Calculated properties

* Ta$_{2}$RuPtSn$_{2}$ intermetallic (space group P$\bar{4}$m2): r2SCAN meta-GGA density 12.48 g/cm³, energy above competing phases 5 meV/atom, cohesive energy 6.20 eV/atom
* LiTi$_{2}$Cl$_{6}$ (lithium titanium chloride) (space group C2): r2SCAN+U+rVV10 density 2.65 g/cm³
* rock-salt CoO (space group Fm$\bar{3}$m): r2SCAN+rVV10 density 6.64 g/cm³, cohesive energy 5.03 eV/atom; vs measured: density 6.45 g/cm³ (halite, calculated from molar volume), cohesive energy 911.8 kJ/mol (298.15 K, atomisation enthalpy at 298 K)
* Si (space group I4/mcm): r2SCAN meta-GGA density 2.06 g/cm³, energy above competing phases 159 meV/atom; vs measured: Si (diamond, Fd-3m): density 2.34 g/cm³ (theoretical (fully dense))
* Na$_{2}$NiP (sodium nickel phosphide) (space group P4/nmm): r2SCAN meta-GGA density 2.62 g/cm³, energy above competing phases 88 meV/atom, cohesive energy 2.92 eV/atom, states at Fermi level 0.54 per eV per atom
* AcSeF (space group P4/nmm): r2SCAN+rVV10 density 8.04 g/cm³, cohesive energy 5.91 eV/atom
* TlCdF$_{3}$ (thallium cadmium fluoride) (space group P4mm): r2SCAN meta-GGA density 7.22 g/cm³, energy above competing phases 6 meV/atom, cohesive energy 3.41 eV/atom; vs measured: TlCdF3 (perovskite (cubic), Pm-3m): density 7.309 g/cm³ (298 K, X-ray)
* LuIr$_{3}$B$_{2}$ (lutetium iridium boride) (space group P6/mmm): DFT (PBE) density 15.98 g/cm³, energy above competing phases -38 meV/atom, cohesive energy 7.10 eV/atom, states at Fermi level 0.29 per eV per atom
* Nb$_{13}$Sb$_{3}$ (niobium antimonide) (space group Fm$\bar{3}$): DFT (PBE) density 8.79 g/cm³, energy above competing phases 3 meV/atom, cohesive energy 6.40 eV/atom, states at Fermi level 0.95 per eV per atom
* Li$_{8}$Pb$_{2}$Bi intermetallic (space group R$\bar{3}$m): r2SCAN meta-GGA density 5.40 g/cm³, energy above competing phases 9 meV/atom, cohesive energy 2.34 eV/atom, states at Fermi level 0.13 per eV per atom
* TaWO2Cl5 (space group Immm): r2SCAN+rVV10 density 4.90 g/cm³, energy above competing phases 4 meV/atom, cohesive energy 5.05 eV/atom, states at Fermi level 0.13 per eV per atom
* Nb$_{3}$Br$_{8}$ (niobium bromide) (space group P3m1): r2SCAN+D4 density 5.19 g/cm³, energy above competing phases -44 meV/atom; vs measured: Nb3Br8 (β, R-3m): density 5.404 g/cm³ (X-ray density)
* RbAu$_{3}$Se$_{2}$ (rubidium gold selenide) (space group P$\bar{3}$m1): r2SCAN meta-GGA density 7.77 g/cm³, energy above competing phases -23 meV/atom, cohesive energy 3.18 eV/atom
* HfGe$_{2}$O$_{6}$ (space group P$\bar{3}$1m): DFT (PBE) density 7.24 g/cm³, energy above competing phases 21 meV/atom, cohesive energy 5.82 eV/atom
* CeRh$_{2}$In intermetallic (space group I4/mmm): DFT (PBE) density 9.98 g/cm³, energy above competing phases -1 meV/atom, cohesive energy 5.16 eV/atom, states at Fermi level 1.35 per eV per atom
* NdNbO4 (space group C2/c): r2SCAN meta-GGA density 6.22 g/cm³, energy above competing phases -93 meV/atom